Computed values

formula & space group & theory & net spin moment [μB per atom] \\
\hline
Zn$_{2}$FeMn & No. 225 & DFT-PBEsol & 1.13 \\
CsRb3Ni2O4 & Amm2 & DFT (LDA) & 0.40 \\